First-principles data

According to r²SCAN, Na2ZnGe5 in I-42d, No. 122 has a ΔHf of -0.14 eV/atom.
At the r²SCAN level, zirconium monoarsenide in Fm-3m, No. 225 shows a phonon-limited resistivity at 300 K along the most conductive direction (r2SCAN) of 41.07 micro-ohm cm, a ratio of the largest to the smallest principal resistivity calculated with r2SCAN of 1, an electrical resistivity due to phonon scattering at 77 K, calculated with Ziman's formula and the r2SCAN functional of 8.13 micro-ohm cm, a phonon-limited temperature coefficient of resistivity α (r2SCAN, 300 K) of 0.35 % per K, an electron transport lifetime τtr at 300 K (Drude model, r2SCAN) of 3.2 fs and an intraband plasma energy at the r2SCAN level of 6.12 eV.
According to HSE, NaHS·H2O in C2/m has a theoretical direct band gap of 4.78 eV.
At the HSE06, on the structure from r²SCAN+rVV10, of the electrons alone, at long wavelengths level, ScTaS4 in P2, No. 3 shows a n_HSE06 of 2.790 and a Δn (HSE06) of 0.685.